Computed values

crystal  symmetry  system  method  remark  result
YPtGe₂  #71  r2SCAN structure, axes a < b < c  DFT-r2SCAN  -  average Fermi velocity 6.19 ×10⁵ m/s
otherwise clean InSb(110) surface  -  reaction C2H5* → H* + C2H4(g) (β-hydride elimination; the group's β H atom goes to a surface Sb atom that is three or more bonds from its site) at two bonded surface atoms (In-C2H5 and bare Sb), 1.80 nm² cell  RPBE//r2SCAN+rVV10  not checked against measurements; the initial surface has a lower form  ΔE_rxn (separated products) 1.15 eV; overall reaction energy to separated products, best site found 0.87 eV; E_rxn, adsorbed final state, no desorption 1.51 eV
bilayer of α-In2Se3-type Al2Te3 (fourfold side down) in AbBcA CaAbC stacking  -  sites lettered from the bottom, anions in capitals  optB86b-vdW  not checked against measurements; rough, as the gap is nearly or fully closed  valence-band maximum (VBM) vs. vacuum above the slab -5.670 eV; conduction band minimum relative to the top vacuum level -5.650 eV
Si(111)-CH₃ with 100 % atop coverage of the top Si atoms  -  one impact of a neutral 25 eV Ar atom, incident along the normal, aimed at a point 0.1 Å from the highest Si atom, on a line that passes 0.96 Å from H 2.3 Å above the top and 0.99 Å from H 2.3 Å above the top, slab at 0 K, at the moment of the greatest force on the projectile  r2SCAN molecular dynamics  one trajectory, not a mean  net force on the projectile 19.6 eV/Å; d(projectile–nearest C) 1.73 Å; vertical distance of the projectile below the host's top atom (negative above it) -3.40 Å; projectile kinetic energy Ek 13.17 eV